Calculated properties

r²SCAN+rVV10 predicts that orthorhombic HgF2·H2O in #62 has a shear modulus of 14 GPa and a modulus of elasticity of 37 GPa.

r²SCAN+rVV10 gives monoclinic V2O5 in #11 a shear modulus of 28 GPa and a modulus of elasticity of 71 GPa.

r²SCAN predicts that hexagonal Ni3In2Ge in #191 has a shear modulus of 52 GPa and a modulus of elasticity of 138 GPa.

r²SCAN predicts that FeCo3Sb4 in C2/m has a shear modulus of 58 GPa and a modulus of elasticity of 139 GPa.

r²SCAN predicts that monoclinic LaTa3N6 in #11 has a shear modulus of 92 GPa and a modulus of elasticity of 240 GPa.

r²SCAN+rVV10 predicts that orthorhombic La3NTe3 in #62 has a shear modulus of 23 GPa and a modulus of elasticity of 60 GPa.

r²SCAN+rVV10 gives (C2H6)(S12) in R-3m a shear modulus of 5 GPa and a modulus of elasticity of 13 GPa.

r²SCAN gives Zr5Pb2B8 in R-3m a shear modulus of 79 GPa and a modulus of elasticity of 193 GPa.

r²SCAN predicts that rhombohedral Ag4ScSn3Te8 in #166 has a shear modulus of 23 GPa and a modulus of elasticity of 61 GPa.

r²SCAN gives HfRuIrIn in P63mc a shear modulus of 51 GPa and a modulus of elasticity of 140 GPa.

r²SCAN predicts that cubic Mo3Zn2N in #213 has a shear modulus of 112 GPa and a modulus of elasticity of 292 GPa.

r²SCAN predicts that Cr7Se12 in C2/m has a shear modulus of 29 GPa and a modulus of elasticity of 72 GPa.

r²SCAN+U+rVV10 gives triclinic PbFe7(SO4)8(OH)7·H2O in #1 a shear modulus of 35 GPa and a modulus of elasticity of 90 GPa.

r²SCAN predicts that orthorhombic Ti3Hg2B4 in #71 has a shear modulus of 58 GPa and a modulus of elasticity of 150 GPa.

r²SCAN gives monoclinic CoPd2Pt2 in #10 a shear modulus of 80 GPa and a modulus of elasticity of 214 GPa.

r²SCAN predicts that BiVO4 in I41/acd has a shear modulus of 30 GPa and a modulus of elasticity of 79 GPa.

r²SCAN+rVV10 predicts that trigonal In2SbS2 in #164 has a shear modulus of 16 GPa and a modulus of elasticity of 40 GPa.

r²SCAN gives hexagonal Au2In3 in #194 a shear modulus of 20 GPa and a modulus of elasticity of 55 GPa.

r²SCAN+U predicts that trigonal Ni4GeO6 in #164 has a shear modulus of 98 GPa and a modulus of elasticity of 251 GPa.

r²SCAN predicts that orthorhombic Co2NiGe3 in #62 has a shear modulus of 86 GPa and a modulus of elasticity of 216 GPa.

r²SCAN predicts that Ga7TcSi7O24(PO4) in P1 has a shear modulus of 60 GPa and a modulus of elasticity of 152 GPa.

r²SCAN gives rhombohedral La2Co6Al27 in #166 a shear modulus of 64 GPa and a modulus of elasticity of 157 GPa.

r²SCAN gives hexagonal Hf18C12Te5 in #189 a shear modulus of 108 GPa and a modulus of elasticity of 266 GPa.

LDA gives tetragonal ZrZn3Al2 in #123 a shear modulus of 65 GPa and a modulus of elasticity of 163 GPa.

r²SCAN+rVV10 predicts that Zn2Be3O5 in Cmc21 has a shear modulus of 96 GPa and a modulus of elasticity of 247 GPa.

r²SCAN gives cubic Ga2O3 in #206 a shear modulus of 95 GPa and a modulus of elasticity of 249 GPa. In experiments on Ga2O3 (β, C2/m), the shear modulus is 88 GPa (Voigt average from measured single-crystal stiffnesses) and the Young's modulus is 228 GPa (Voigt average from measured single-crystal stiffnesses).

r²SCAN+rVV10 gives hessite (Ag2Te) a shear modulus of 16 GPa and a modulus of elasticity of 41 GPa.

r²SCAN predicts that cubic Sc3As5O12 in #217 has a shear modulus of 47 GPa and a modulus of elasticity of 119 GPa.

r²SCAN predicts that trigonal CoNi8Cu6 in #164 has a shear modulus of 85 GPa and a modulus of elasticity of 222 GPa.

r²SCAN gives Hf6Zr4SnO21 in P-1 a shear modulus of 79 GPa and a modulus of elasticity of 206 GPa.

r²SCAN+rVV10 predicts that CsZr6Te2 in I4/mmm has a shear modulus of 33 GPa and a modulus of elasticity of 86 GPa.

r²SCAN predicts that monoclinic Cu3PSe3S in #8 has a shear modulus of 32 GPa and a modulus of elasticity of 83 GPa.